Calculated properties

When triclinic C18H13BrN2O [P-1, no. 2] is calculated with r2SCAN+rVV10 shifted to the HSE06 gap, the refractive index at 589 nm (at 53° from b) is 1.71, the refractive index at 589 nm (at 33° from c) is 1.99 and the refractive index at 589 nm (at 36° from a) is 2.10.
We ran r2SCAN meta-GGA on monoclinic Ba5AgAu [P21/m, no. 11] and found that its net magnetic moment is 0.05 μB per atom.
We ran r2SCAN+rVV10 on tetragonal La2MgCoSb [P4/mmm, no. 123] and found that its formation energy is -0.54 eV per atom.
We ran r2SCAN meta-GGA on hexagonal Hf3Co2RhGa3 [P-62m, no. 189] and found that its states at the Fermi level is 0.65 per eV per atom.